Calculated properties

formula; symmetry; theory; result
Ca47NiSn16O16; Fmm2; DFT-r2SCAN; K0 58 GPa
InBi2Te; P4/mmm; r²SCAN+rVV10; "crystal density 8.58 g/cm^3; signed distance to the hull of all other phases (positive above) 96 meV per atom; cohesive energy per atom 2.69 eV/atom; DOS at EF 0.56 per eV per atom"
O5 Pb3 Ti1; P21, No. 4; DFT-HSE06; mean atomic volume 19 Å³/atom
Cu3 La3 Pd2; Cmcm, No. 63; r²SCAN+rVV10; net magnetic moment μ 0.0 μB per atom